Computed values

## rhombohedral Cu<sub>3</sub>NbSe<sub>3</sub>Te in R3m, #160, antimony-for-tellurium substitution (Sb<sub>Te</sub>), 1-in-4 replacement
vdW-DF-C09 results
energy of substitution: 1.45 eV

## hexagonal Cu<sub>6</sub>ZnGa in P-6m2, #187, palladium-for-copper substitution (Pd<sub>Cu</sub>) (site 1 of 2), 1-in-18 replacement
PBEsol results
energy of substitution: -0.68 eV

## Mn2FeNi in P4/mmm, Ru substituting for Fe, 1 in 8
r2SCAN results
energy of substitution: -0.44 eV

## Sb2Se2Te in R3m, As substituting for Se (6-fold site), 1 in 14
SevenNet-0+D3(BJ) (machine-learned potential) results
energy of substitution: 0.69 eV

## trigonal TiPtS<sub>4</sub> in P-3m1, #164, gallium-for-platinum substitution (Ga<sub>Pt</sub>), 1-in-6 replacement
rVV10 results
energy of substitution: -0.13 eV

## tetragonal BaCaIr<sub>2</sub>N<sub>2</sub> in P-4m2, #115, sodium-for-calcium substitution (Na<sub>Ca</sub>), 1-in-4 replacement
PET-OMat-S (machine-learned potential) results
energy of substitution: 2.20 eV

## monoclinic CaCuF<sub>5</sub> in C2/c, #15, yttrium-for-calcium substitution (Y<sub>Ca</sub>), 1-in-4 replacement
PBEsol results
remark: not the ground state; doubtful: two programs disagree under PBEsol
energy of substitution: -4.02 eV

## monoclinic NbTi<sub>3</sub>O<sub>8</sub> in Cm, #8, phosphorus-for-oxygen substitution (P<sub>O</sub>) (site 3 of 8), 1-in-24 replacement
OFR2 results
remark: doubtful: it includes the strain energy of another functional's geometry
energy of substitution: 6.14 eV

## Ag2ZnAsS4 in I-4, Si substituting for As, 1 in 4
r2SCAN results
remark: doubtful: the cells may differ in a second way, such as a distortion that only some of them made, so their differences needn't come from the stated change
energy of substitution: -2.88 eV

## rhombohedral potassium niobate in R3m, #160, sulfur-for-oxygen substitution (S<sub>O</sub>), 1-in-21 replacement
PBEsol results
remark: doubtful: the cell isn't fully relaxed
energy of substitution: 3.80 eV

## Zr2Co12P7 in P-6, Nb substituting for Zr (18-fold site), 1 in 4
optPBE-vdW results
remark: doubtful: it includes the strain energy of another functional's geometry
energy of substitution: 1.51 eV

## CsMnAs in P4/nmm, Li substituting for Mn, 1 in 8
PET-OMat-S (machine-learned potential) results
remark: doubtful: the cell's symmetry or starting geometry may have kept it from a lower structure
energy of substitution: -0.95 eV